Simulation summary

[DFT-PBEsol] tetragonal La6 O2 Sn3 (space group I4/mmm), (101) slab, d_slab = 4.8 Å: density of states within about 0.2 eV of the Fermi level = 1.257 states/eV per atom
[DFT-r2SCAN] CaAuBi (space group F-43m), (110) surface, 9.7 Å film: density of states within about 0.2 eV of the Fermi level = 0.105 states/eV per atom
[DFT-PBEsol] Ca2Pd (space group P-62m), (10-10) surface, 20.5 Å film: density of states within about 0.2 eV of the Fermi level = 0.461 states/eV per atom
[DFT-HSE06] YTi2Al4 (space group I4/mmm): density of states within about 0.2 eV of the Fermi level = 0.639 states/eV per atom
[DFT-r2SCAN] anti-ThCr2Si2-type Gd2BiO2, (100) slab, d_slab = 5.8 Å: density of states within about 0.2 eV of the Fermi level = 0.174 states/eV per atom, largest spin moment on one atom = 6.922 μB
[DFT (LDA)] monoclinic Ag2 Au1 Pt1 (space group C2/m), (010) slab, d_slab = 7.1 Å (remark: doubtful): density of states within about 0.2 eV of the Fermi level = 0.360 states/eV per atom
[DFT-PBEsol] monoclinic Al2 Au8 Mg1 (space group C2/m), (100) slab, d_slab = 13.8 Å (remark: doubtful): density of states within about 0.2 eV of the Fermi level = 0.243 states/eV per atom
[DFT (LDA)] Ga3 Sr2 Zn6, (10-10) surface slab, film thickness ~13 Å, plane indexed on the ordered lattice: density of states within about 0.2 eV of the Fermi level = 0.418 states/eV per atom
[DFT-r2SCAN] tetragonal Ag3 Cu7 (space group P4/mmm), (101) slab, d_slab = 11.2 Å (remark: doubtful): density of states within about 0.2 eV of the Fermi level = 0.261 states/eV per atom
[BEEF-vdW] cubic Ir3 Mn1 (space group Pm-3m), (111) slab, d_slab = 4.4 Å: density of states within about 0.2 eV of the Fermi level = 1.127 states/eV per atom, spin polarisation near the Fermi level = 33.15 %, largest spin moment on one atom = 3.687 μB
[r2SCAN+rVV10] monoclinic Ag1 Co1 La2 (space group P21/m), (010) slab, d_slab = 8.9 Å: density of states within about 0.2 eV of the Fermi level = 0.795 states/eV per atom
[DFT-r2SCAN] tetragonal La1 P1 Pd2 Sb1 (space group P4/nmm) (remark: doubtful): density of states within about 0.2 eV of the Fermi level = 0.346 states/eV per atom
[DFT (LDA)] Mg2Rh, (110) film, about 11 Å thick, with In for the outermost Mg: density of states within about 0.2 eV of the Fermi level = 0.507 states/eV per atom
[DFT-PBEsol] tetragonal Mo1 Pd8 (space group I4/mmm), (110) slab, d_slab = 5.8 Å: density of states within about 0.2 eV of the Fermi level = 0.863 states/eV per atom
[r2SCAN+rVV10] tetragonal Ag1 In8 (space group I4/mmm), (100) slab, d_slab = 19.6 Å: density of states within about 0.2 eV of the Fermi level = 0.385 states/eV per atom
[HISS+SOC] tetragonal Se1 V2 (space group P4/nmm), two-dimensional crystal, layer count 2: density of states within about 0.2 eV of the Fermi level = 0.444 states/eV per atom
[r2SCAN+SOC] HfZrMo (space group I4mm), (100) surface, 5.0 Å film: density of states within about 0.2 eV of the Fermi level = 1.231 states/eV per atom
[HSEsol] orthorhombic Ag3 In1 Mg2 (space group Cmmm), (010) slab, d_slab = 20.8 Å: density of states within about 0.2 eV of the Fermi level = 0.250 states/eV per atom
[DFT-r2SCAN] hexagonal Fe1 Mn1 Si1 (space group P-62m), (10-10) slab, d_slab = 10.9 Å: density of states within about 0.2 eV of the Fermi level = 0.542 states/eV per atom, spin polarisation near the Fermi level = -40.56 %, largest spin moment on one atom = 3.694 μB
[DFT-r2SCAN] Fe4 Ni1, (10-11) surface slab, slab thickness ca. 8 Å, Miller indices {733} in the underlying cubic lattice, Ru substitution at the outermost Fe positions: density of states within about 0.2 eV of the Fermi level = 0.850 states/eV per atom, spin polarisation near the Fermi level = -49.06 %, largest spin moment on one atom = 3.097 μB
[SG4] hexagonal B3 Ir1 (space group P-6m2), (11-20) slab, d_slab = 8.7 Å: density of states within about 0.2 eV of the Fermi level = 0.422 states/eV per atom
[optB88-vdW] trigonal Al6 Cu1 Pt3 (space group P3m1): density of states within about 0.2 eV of the Fermi level = 0.192 states/eV per atom
[DFT-r2SCAN] tetragonal Sc1 Te1 (space group P4/nmm), (110) slab, d_slab = 5.6 Å: density of states within about 0.2 eV of the Fermi level = 0.655 states/eV per atom
[r2SCAN+D3(BJ)] monoclinic Hf3 S4 Se4 V1 (space group Pm), two-dimensional crystal, layer count 2 (remark: doubtful): density of states within about 0.2 eV of the Fermi level = 0.177 states/eV per atom